AgMoO2F4 (P1)
functional: r²SCAN+U
mass density: 4.44 g/cc
energy above the lowest-energy combination of other phases: 0 meV atom⁻¹

Mn3PtN antiperovskite
functional: PBE
mass density: 10.37 g/cc
energy above the lowest-energy combination of other phases: -37 meV atom⁻¹
E_coh per atom: 4.90 eV per atom
electronic DOS g(EF): 0.62 per eV per atom